Computed values

PBEsol run on H2ZnSiO4 in Pm, no. 6 finished: ⟨d⟩ from the Zn site to its 14 NNs = 2.392 Å